DFT results

crystal; space group; method; incompressibility [GPa]
WSi2O6; C222; GGA-PBEsol; 78
PbSn2SSe2; P3m1; PET-OMAD-S (machine-learned potential); 53